DFT results

According to GGA-PBE, a (110)-oriented CoPtPdNi surface [P4mm] (film thickness 3.8 Å) has a net magnetization of 0.90 μB/atom.
According to GGA-PBE, the (110) surface of Li9Al4 [P-1] (4.3 Å film) has a workfunction of 2.96 eV.
At the GGA-PBE level, P at the Ge position in ordered Si0.5Ge0.5 [P3m1] (sublattice concentration 1/18) (remark: doubtful) shows a net spin magnetic moment per cell of 0.498 μB and a largest single-site spin moment (m_max) of 0.012 μB.
According to BLYP, a (100)-oriented CoB surface [Pnma] (film thickness 12.9 Å) (remark: doubtful) has an electronic DOS in a window of about ±0.2 eV centered on the Fermi energy of 0.526 states/eV per atom.
According to GGA-PBEsol, Sb at the Se position in GeSSe [Cc] (doped with 25% antimony) has a lattice constant a of 7.500 Å, a unit-cell parameter b of 7.496 Å, a lattice parameter c of 6.147 Å, an average distance from the dopant site to its 2 nearest neighbors of 2.714 Å and a ΔV/V (per-atom volumes) of -3.110 %.
According to SevenNet-l3i5 (machine-learned potential), a neutral P-on-Ga antisite defect (next to 3 As and 1 P) in Ga3P2As [P3m1] (supercell size: 24 atoms, reference: pure elements) has a formation enthalpy of 1.64 eV.
At the PW91 level, TaTiMo10 [I4/mmm] shows a cell volume per atom of 16.0 Å3/atom.
According to GGA-PBE, Mn substituting for Fe in C15 HfFe2 [Fd-3m] (6.25% Mn) has a lattice constant a of 6.978 Å, an average distance from the dopant site to its 6 nearest neighbors of 2.474 Å and a ΔV/V (per-atom volumes) of -0.098 %.
At the GGA-PBEsol level, the (110) surface of FeCoNi [I4mm] (6.9 Å film) shows a net magnetization of 1.69 μB/atom.
According to LDA, a (11-20)-oriented wurtzite MgTe surface (film thickness 9.1 Å) (remark: doubtful: it includes the strain energy of another functional's geometry) has a surface energy γ of 0.39 J m⁻².
According to PBE+D3(BJ), a free-standing 2D crystal of ordered GaSe0.5S0.5 [P3m1] (1L) (remark: doubtful) has a CBM depth below vacuum of 3.70 eV.
According to GGA-PBEsol, a (11-20)-oriented ordered ZnS0.5Se0.5 surface [R3m] (film thickness 3.9 Å) has a CBM depth below vacuum of 3.29 eV.
At the GGA-PBEsol level, WMoGeSi3 [P4mm] shows an electronic DOS in a window of about ±0.2 eV centered on the Fermi energy of 0.120 states/eV per atom.
According to GGA-PBE, a (010)-oriented SiO2 surface [Cc] (film thickness 4.4 Å) has a CBM depth below vacuum of 2.93 eV. In the lab, SiO2 (amorphous) shows an electron affinity of 0.9 eV (300 K, approximate).
At the PBE+D3(BJ) level, P at the S position (site 2 of 2) in 4H-SnS2 (sublattice concentration 1/16) shows a substitution energy of 2.25 eV.
According to GGA-PBEsol, a free-standing 2D crystal of NbWTe2S2 (remark: doubtful) has an electronic DOS in a window of about ±0.4 eV centered on the Fermi energy of 0.517 states/eV per atom.